Calculated properties

[HSE06 on r2SCAN geometries] non-crystalline In-Ga oxide of metal composition In:Ga = 1:5, O atom (bonded to 3 Ga at 1.85 to 1.90 Å), pristine, quenched model 8 (remark: such values missed their lab check; a learned potential made the glass): electric quadrupole coupling constant C_Q of the O-17 nucleus = 5.52 MHz
[binary-encounter-Bethe (BEB) theory on G0W0 levels//ωB97X-D3(BJ)] gaseous GaMe2(CH2tBu), name: dimethyl(neopentyl)gallium (remark: not checked against measurements): electron-impact total ionization cross section (TICS) at 70 eV = 24.8 Å², electron-impact total ionization cross section (TICS) at 100 eV = 24.0 Å², electron-impact total ionization cross section (TICS) at 200 eV = 19.0 Å², electron-impact total ionization cross section (TICS) at 500 eV = 11.3 Å², electron-impact total ionization cross section (TICS) at 1000 eV = 6.91 Å²
[HSE06 hybrid DFT] zinc-blende indium(III) phosphide, In_P center, charge 0, spin 1, about C3v symmetry, nucleus: In with 3 P at 2.53 to 2.56 Å and 1 In at 2.79 Å, 2.79 Å from the atom with the most spin, mean of 3 alike: spin-up minus spin-down electron count in the atom's Voronoi cell = 0.202 electrons, net s-electron spin within the atom's projector augmented-wave sphere = 0.029 electrons, net p-electron spin within the atom's projector augmented-wave sphere = 0.158 electrons, d-projected spin magnetization within the atom's PAW sphere = 0.020 electrons
[r2SCAN+rVV10] Gd-doped anatase TiO2 with 1 Gd on the Ti sublattice and 1 H at interstitial sites per 16 f.u., lowest in energy of the configurations tested, no applied stress, space group Pm (remark: not checked against measurements): CN_eff(Gd) = 5.9, max. Gd displacement from ideal site = 0.01 Å, max. O displacement from ideal site = 0.61 Å, mean H–X distance (X = bonded atom) = 0.971 Å, shortest H bond length = 0.971 Å, CN_eff(H) = 1
[rev-vdW-DF2] amorphous SiO2 with 4.1 OH per nm², band of the O-H stretch of OH bonded to Hf (the lower in wavenumber of 2 such; one mode per cell) at the reacting site after the step O-H* + O-Hf(OH)3* → (O)2Hf(OH)2* + H2O (earlier: HfCl4 binds at O-H and loses Cl as HCl, then H2O replaces the grafted group's Cl with OH, releasing HCl (three times)), 1.5 nm² cell (remark: such values missed their lab check in r2SCAN+rVV10; one small patch, and a learned potential made the glass; the product may have lower forms): wave number (harmonic) = 3710 cm^-1
[r2SCAN meta-GGA] hafnium mononitride (HfN) (Fm-3m), Cd_Hf center: QTAIM atomic charge q(Cd) = 1.08 e, magnetic moment on the Cd atom = 0 Bohr magnetons, relaxation volume = 3.3 Å³, d_min(Cd-N) = 2.34 Å
[r2SCAN with HSE06 band edges] ordered Mg0.125Zn0.875Se (F-43m), As_Mg center, alloy with ordered site occupancies: lowest value of q among the stable charge states = -1 e
[harmonic transition-state theory on optB88-vdW//rev-vdW-DF2] reaction Ru(acac)2(CO)2* → Ru(acac)(CO)2* + acac* on Al-terminated RuAl(100) precovered with 22.3 Ru per nm², 1.61 nm² cell, acac: acetylacetonate (remark: the same calculation in rev-vdW-DF2 missed its lab check on clean surfaces' barriers; the program warned about an electronic state; the search may have missed a lower arrangement of the layer; DFT didn't follow the whole path; may be too fast, as any rise to the separated fragments isn't counted): log10 k_fwd (s⁻¹) at 200 °C = 7.3, log10 k_fwd (s⁻¹) at 300 °C = 8.2, log10 k_fwd (s⁻¹) at 400 °C = 8.9, base-10 logarithm of the reactive sticking coefficient at 300 °C = 0.0
[rev-vdW-DF2] AlCl3* dissociation to AlCl2* and Cl* on the Al/Ni-terminated NiAl(110) surface at a preadsorbed CO coverage of 8.5 nm⁻², cell cross-section 0.94 nm^2 (remark: this method missed its lab check on clean surfaces' barriers; the barrier may be too high, as the path starts above the reactants' lowest state; the saddle has no imaginary mode on a rigid slab): transition-state energy relative to the adsorbed reactant = 0.45 eV
[r2SCAN meta-GGA] cubic yttrium(III) oxide (Ia-3), O-vacancy-assisted migration of O-site Cl, path: the lowest for long-range travel, charge +1 (remark: a change of spin could lower the barrier; a rival form or path lies close; not checked against measurements): ΔP_min, lowest principal value of the transition-state elastic dipole tensor less the orientational average of the ground-state one (P > 0 for expansion) = -7.5 eV, intermediate principal value of the saddle-point elastic dipole tensor relative to the orientation-averaged ground state (positive = expansive) = 0.0 eV, largest principal value of the saddle-point elastic dipole tensor relative to the orientationally averaged ground-state dipole tensor (positive for lattice expansion) = 11.6 eV
[r2SCAN meta-GGA] C_O-H complex near the a-Al2O3/a-In3GaZn2O8 interface, 2.3 Å into the a-In3GaZn2O8 from interface 1 (remark: one site in one model; a nearby site is lower; a lower state of another sort isn't counted; includes a wider rearrangement of the stack; its depth differs with its charge; not checked against measurements): energy released on binding a free H atom, with the defect in charge state +4 both before and after = 1.56 eV
[ωB97M-V/SMD//B3LYP-D4] aqueous acid attack by H3O⁺ on cluster-modeled SiO2 (Si(OH)3-OSiH3) with hydrolytic Si-O bond rupture, microsolvated by 6 extra waters, 1 mol/L etchant, associative route (remark: this method missed its lab check; probably too high, as the hydronium must stay beside the bond): Gibbs free energy barrier at 25 °C (largest rise from the reactants or any preceding minimum) = 72.9 kJ/mol, per-bond log10 TST rate (rate in s⁻¹) for 1 M etchant at T = 25 °C = 0.0, decimal logarithm of the second-order Eyring rate coefficient per bond in dm³ mol⁻¹ s⁻¹ at 25 °C and infinite dilution = 0.0
[rev-vdW-DF2] MoF5 on CO-precovered Mo(110) (10.7 CO/nm²), cell cross-section 1.12 nm^2: d_min(F–Mo), adsorbate F to surface Mo = 2.14 Å, length of the longest Mo-F bond within the adsorbed species = 2.07 Å
[RPBE//rev-vdW-DF2] the reaction Rh(acac)(cod)* + H* → Rh(cod)* + Hacac* on Rh(100), Hacac: acetylacetone (enol), acac: acetylacetonate, cod: 1,5-cyclooctadiene (remark: the saddle is only one stage's, and another may be higher; DFT didn't follow the whole path): activation energy Ea (reference: reactants adsorbed separately) = 0.90 eV
[r2SCAN ΔSCF on HSE06 geometries] 4H-SiC with SiO2 films on its polar faces, added S atom (bonded to 1 H at 1.34 Å and 2 Si at 2.27 to 2.42 Å; 1.3 Å into the amorphous SiO2 from the interface at the Si face (0001) of 4H-SiC) at a Si dangling bond (backed by three C) with added SH (charge 0; 0.8 Å into the amorphous SiO2 from the interface at the Si face (0001) of 4H-SiC) in a stack (remark: atoms' shifts narrowly missed their lab check; one small model of the interface): binding-energy separation between the S 2p3/2 core level and the 4H-SiC VBM (calibrated with one measured line) = 161.67 eV
[LC-ωPBE-D3(BJ)/SMD//B3LYP-D4 with no outer waters] aqueous conversion of [Zr(C2H4NO2)2(OH)3]⁻ (pentagonal bipyramidal, singlet, ligand bound by 2 amine N and 2 carboxyl O) to [Zr(C2H4NO2)2(OH)3(H2O)]⁻ (dodecahedral, singlet, ligand bound by 2 amine N and 2 carboxyl O), balanced by liquid water; ligand, in any protonation state: glycinate (remark: not checked against measurements): standard Gibbs free energy change at 25 °C = 35.6 kJ/mol